Task: estimate the r²SCAN on r²SCAN+rVV10 geometries result for an O atom (bonded to 2 Si of the surface) of reacted N2O (split into N2 (on Ni) and O (on Si)) on pristine NiSi(010) in the Pnma setting with b as the smallest lattice parameter (adsorption density 0.89 nm⁻²) (remark: the thin slab distorts; the surface is metastable, as it has a lower form; other products may be lower).
Answer: ground-state Bader charge of O -1.60 e, O Bader charge (core-hole state, incl. hole charge) -0.98 e and number of electrons gained by the adsorbate on core-hole formation from Bader analysis, which overestimates the charge transfer 0.41

Task: estimate the r²SCAN-D4//PBE0-D3(BJ) result for the gas-phase reaction MoCl4(NH2) → MoCl3(NH2) + Cl.
Answer: bond dissociation enthalpy at 298 K 269.1 kJ/mol

Task: estimate the ωB97M-V//ωB97X-D3(BJ) result for the gas-phase dissociation AlMe2(OiPr)⁺ → AlMe2 + OiPr⁺ (rearranged) (remark: not checked against measurements).
Answer: E_diss at 0 K 1.74 eV

Task: estimate the HISS result for H interstitial in an amorphous In-Ga mixed oxide (In:Ga = 2:1 by moles of metal) (remark: a learned potential made the glass; not checked against measurements; only 12 of 32 sites gave a value; in r2SCAN it would probably ionise first at some sites; a larger cell would probably lower r2SCAN's barrier at most sites).
Answer: inter-site standard deviation of the lowest single-step barrier, metal-bound H to hydroxyl, charge -1 0.57 eV